compound & symmetry & method & result \\
\hline
Pr3WO6Cl3 & P63/m & r²SCAN & bulk modulus 106 GPa \\
Y12Ni5Sn & Immm & r²SCAN & shear modulus 26.6 GPa; Young's modulus 69.4 GPa; Poisson ratio 0.30; density 5.48 g/cm³; hydrostatic bulk modulus 59.0 GPa; universal anisotropy index 0.16 \\
Ga$_5$AgBa$_7$Se$_{15}$ & P31c & r2SCAN + SOC & valence spin splitting 0.00 meV; conduction spin splitting 0.00 meV; conduction spin splitting coefficient α 0.06 eV Å \\
K2VBr2F4 & Fmmm & HSE06 & calculated band gap 2.82 eV \\